* reduced-density amorphous InGaZnO4 (ρ = 5.53 g cm⁻³), O atom (bonded to 2 In and 2 Zn at 2.02 to 2.19 Å), defect-free quenched configuration #7: r²SCAN with semicore states (remark: such values missed their lab check; a learned potential made the glass) ¹⁷O QCC (C_Q) 1.44 MHz
* amorphous In-Ga-Zn-O (In:Ga:Zn = 2:1:2), O atom (bonded to 1 Ga and 2 Zn; 3.64 Å from the defect) at interstitial H (charge +1; as a hydroxyl; nearest metals Ga at 2.4 Å, In at 2.4 Å, In at 2.7 Å, Zn at 2.8 Å and Zn at 3.0 Å): HSE06 on r²SCAN geometries (remark: such values missed their lab check; a learned potential made the glass) ¹⁷O QCC (C_Q) 5.17 MHz
* amorphous In-Ga-Zn-O (In:Ga:Zn = 4:2:3), O atom (bonded to 2 In, 1 Ga and 1 Zn; 2.77 Å from the defect) at an O vacancy (charge 0; the missing O was bonded to 3 In and 1 Zn; nearest metals In at 1.9 Å, In at 2.2 Å, Zn at 2.3 Å, In at 2.3 Å and Zn at 3.2 Å): HSE06 on r²SCAN geometries (remark: such values missed their lab check; a learned potential made the glass; it may ionize in a larger cell) ¹⁷O QCC (C_Q) 1.94 MHz
* amorphous In-Ga-Zn oxide (In:Ga:Zn = 3:1:2), O atom (of a hydroxyl; neighbours Zn at 2.07 Å (which has 4 O), In at 2.12 Å (5 O); H at 0.981 Å; 0.98 Å from the defect) at interstitial H (charge +1; as a hydroxyl; nearest metals Zn at 2.4 Å, In at 2.7 Å, In at 2.7 Å, In at 2.7 Å and Ga at 3.4 Å): LAK on r²SCAN geometries (remark: such values missed their lab check; a learned potential made the glass) ¹⁷O QCC (C_Q) 6.08 MHz, EFG tensor asymmetry 0.87
* amorphous In-Ga-Zn-O (In:Ga:Zn = 1:3:6), O atom (bonded to 2 Ga and 1 Zn; 3.86 Å from the defect) at an O vacancy holding one H (charge -1; as H on metal; the missing O was bonded to 2 Ga and 1 Zn; nearest metals Ga at 1.8 Å, Zn at 2.0 Å, Ga at 2.4 Å, Zn at 2.5 Å and Zn at 3.1 Å): HSE06 on r²SCAN geometries (remark: such values missed their lab check; a learned potential made the glass; it may ionize in a larger cell; metals trap two of the electrons, and in HSE06 such forms are almost never as stable as charge +1) ¹⁷O QCC (C_Q) 5.77 MHz
* amorphous Ga2O3 (a-Ga2O3), O atom (bonded to 3 Ga; 3.81 Å from the defect) (the higher in coupling of 2 such) at interstitial H (charge +1; as a hydroxyl; nearest metals Ga at 2.3 Å, Ga at 2.4 Å, Ga at 2.5 Å, Ga at 2.7 Å and Ga at 3.1 Å): LAK on r²SCAN geometries (remark: such values missed their lab check; a learned potential made the glass) ¹⁷O QCC (C_Q) 5.36 MHz
* amorphous In-Zn oxide (In:Zn = 2:1), O atom (bonded to 2 In and 2 Zn at 2.05 to 2.19 Å), defect-free, quenched sample 2: HSE06 on r²SCAN geometries (remark: such values missed their lab check; a learned potential made the glass) ¹⁷O QCC (C_Q) -3.85 MHz
* amorphous In-Ga-Zn-O (In:Ga:Zn = 1:3:2), O atom (bonded to 1 In, 1 Ga and 1 Zn at 1.85 to 2.17 Å), defect-free quenched configuration #1: HSE06 on r²SCAN geometries (remark: such values missed their lab check; a learned potential made the glass) ¹⁷O QCC (C_Q) 6.30 MHz
* amorphous In-Ga oxide (In:Ga = 1:1), O atom (bonded to 1 In and 3 Ga; 2.91 Å from the defect) at interstitial H (charge -1; as a hydroxyl; nearest metals Ga at 2.6 Å, In at 2.6 Å, In at 2.6 Å, In at 2.7 Å and In at 3.2 Å): DFT (r2SCAN) (remark: such values missed their lab check; a learned potential made the glass; it may ionize in a larger cell; metals trap two of the electrons, and in HSE06 such forms are almost never as stable as charge +1) ¹⁷O QCC (C_Q) 2.65 MHz, EFG tensor asymmetry 0.81
* amorphous In-Ga-Zn-O (In:Ga:Zn = 1:2:1), O atom (bonded to 3 Ga; 2.30 Å from the defect) at interstitial H (charge -1; as a hydroxyl; nearest metals Ga at 2.4 Å, In at 2.5 Å, Ga at 3.0 Å, In at 3.3 Å and Ga at 3.3 Å): LAK on r²SCAN geometries (remark: such values missed their lab check; a learned potential made the glass; metals trap two of the electrons, and in HSE06 such forms are almost never as stable as charge +1; includes a lasting rearrangement of the glass) ¹⁷O QCC (C_Q) 5.69 MHz
* amorphous gallium-zinc oxide (1:1 Ga:Zn), O atom (bonded to 1 Ga and 3 Zn at 1.94 to 2.05 Å), defect-free quenched configuration #1: DFT (r2SCAN) (remark: such values missed their lab check; a learned potential made the glass; the sign means little, as η is near 1) ¹⁷O QCC (C_Q) -1.87 MHz, EFG tensor asymmetry 0.94
* amorphous In-Ga-Zn oxide (In:Ga:Zn = 2:1:3), O atom (bonded to 2 In and 2 Zn; 2.93 Å from the defect) at an O vacancy (charge 0; the missing O was bonded to 1 In, 1 Ga and 2 Zn; nearest metals Ga at 1.7 Å, In at 1.9 Å, Zn at 2.0 Å, Zn at 2.6 Å and Ga at 2.8 Å): HSE06 on r²SCAN geometries (remark: such values missed their lab check; a learned potential made the glass; it may ionize in a larger cell; the sign means little, as η is near 1) ¹⁷O QCC (C_Q) -3.13 MHz
* amorphous In-Ga-Zn-O (In:Ga:Zn = 5:1:6), O atom (bonded to 2 In and 1 Zn; to 3 In and 1 Zn without the defect; 3.27 Å from the defect) at an O vacancy (charge +2; the missing O was bonded to 1 In, 1 Ga and 1 Zn; nearest metals Zn at 2.4 Å, Ga at 2.7 Å, In at 2.8 Å, Zn at 3.2 Å and Zn at 3.3 Å): LAK on r²SCAN geometries (remark: such values missed their lab check; a learned potential made the glass) ¹⁷O QCC (C_Q) 2.88 MHz
* amorphous In-Ga-Zn-O (In:Ga:Zn = 2:1:1), O atom (neighbours Ga at 1.92 Å (which has 3 O), In at 2.15 Å (5 O), In at 2.23 Å (6 O), In at 2.39 Å (6 O); 3.2 Å from the defect) at an O vacancy (charge 0; the missing O was bonded to 1 In, 1 Ga and 1 Zn; nearest metals Ga at 1.5 Å, In at 1.9 Å, Zn at 2.5 Å, Ga at 3.4 Å and Zn at 3.5 Å): DFT (r2SCAN) (remark: such values missed their lab check; a learned potential made the glass) ¹⁷O QCC (C_Q) 1.72 MHz, EFG tensor asymmetry 0.46
* amorphous gallium-zinc oxide (1:5 Ga:Zn), O atom (bonded to 1 Ga and 2 Zn at 1.78 to 1.91 Å), defect-free quenched configuration #1: r²SCAN with semicore states (remark: such values missed their lab check; a learned potential made the glass) ¹⁷O QCC (C_Q) 4.42 MHz
* amorphous gallium-zinc oxide (5:1 Ga:Zn), O atom (bonded to 2 Ga and 1 Zn; 3.70 Å from the defect) at an O vacancy holding one H (charge -1; as H on metal; the missing O was bonded to 2 Ga and 2 Zn; nearest metals Ga at 1.4 Å, Ga at 1.7 Å, Ga at 2.1 Å, Ga at 3.0 Å and Ga at 3.6 Å): LAK on r²SCAN geometries (remark: such values missed their lab check; a learned potential made the glass; metals trap two of the electrons, and in HSE06 such forms are almost never as stable as charge +1) ¹⁷O QCC (C_Q) 5.41 MHz
* amorphous indium-gallium oxide (3:1 In:Ga), O atom (bonded to 4 In; 3.62 Å from the defect) at an O vacancy holding two H (charge 0; as two H on metals; the missing O was bonded to 2 In and 2 Ga; nearest metals Ga at 2.1 Å, In at 2.1 Å, Ga at 2.2 Å, In at 2.5 Å and Ga at 3.3 Å): HSE06 on r²SCAN geometries (remark: such values missed their lab check; a learned potential made the glass) ¹⁷O QCC (C_Q) -1.84 MHz
* amorphous indium-zinc oxide (1:1 In:Zn), O atom (bonded to 2 In and 2 Zn; 2.91 Å from the defect) at an O vacancy (charge 0; the missing O was bonded to 2 In and 3 Zn; nearest metals Zn at 1.7 Å, In at 2.0 Å, Zn at 2.2 Å, Zn at 2.6 Å and In at 2.6 Å): DFT (r2SCAN) (remark: such values missed their lab check; a learned potential made the glass) ¹⁷O QCC (C_Q) -2.01 MHz, EFG tensor asymmetry 0.63
* amorphous In-Ga-Zn-O (In:Ga:Zn = 3:1:1), O atom (bonded to 2 In, 1 Ga and 1 Zn at 1.94 to 2.21 Å), defect-free quenched configuration #2: LAK on r²SCAN geometries (remark: such values missed their lab check; a learned potential made the glass) ¹⁷O QCC (C_Q) 1.54 MHz
* amorphous indium-zinc oxide (1:3 In:Zn), O atom (bonded to 1 In and 3 Zn; 3.83 Å from the defect) at interstitial H (charge +1; as a hydroxyl; nearest metals Zn at 2.5 Å, Zn at 2.5 Å, Zn at 2.6 Å, Zn at 2.6 Å and Zn at 2.6 Å): LAK on r²SCAN geometries (remark: such values missed their lab check; a learned potential made the glass; includes a lasting rearrangement of the glass) ¹⁷O QCC (C_Q) -2.04 MHz
* amorphous In-Ga-Zn-O (In:Ga:Zn = 1:1:4), O atom (bonded to 1 In, 1 Ga and 1 Zn; 3.37 Å from the defect) at an O vacancy (charge +2; the missing O was bonded to 1 Ga and 3 Zn; nearest metals Zn at 1.8 Å, Zn at 2.3 Å, Zn at 2.3 Å, Ga at 2.3 Å and Ga at 3.2 Å): HSE06 on r²SCAN geometries (remark: such values missed their lab check; a learned potential made the glass; includes a lasting rearrangement of the glass) ¹⁷O QCC (C_Q) -3.35 MHz
* amorphous In2O3 (a-In2O3), O atom (bonded to 4 In; 3.08 Å from the defect) at an O vacancy (charge +2; the missing O was bonded to 3 In; nearest metals In at 2.1 Å, In at 2.1 Å, In at 2.3 Å, In at 3.5 Å and In at 3.6 Å): LAK on r²SCAN geometries (remark: such values missed their lab check; a learned potential made the glass; includes a lasting rearrangement of the glass) ¹⁷O QCC (C_Q) 2.26 MHz
* amorphous In-Ga-Zn-O (In:Ga:Zn = 1:1:2), O atom (bonded to 1 In and 3 Zn at 1.96 to 2.12 Å), defect-free quenched configuration #5: HSE06 on r²SCAN geometries (remark: such values missed their lab check; a learned potential made the glass) ¹⁷O QCC (C_Q) 4.15 MHz